- ordered GaP0.8Sb0.2 in I-4, No. 82: LDA (remark: doubtful: it includes the strain energy of another functional's geometry) formation energy -0.34 eV/atom